Calculated properties

DFT (PBEsol) run on Sr3Ca (P63/mmc) finished: enthalpy of mixing ΔH_mix with respect to pure P63/mmc strontium and P63/mmc calcium = 7.816 meV per atom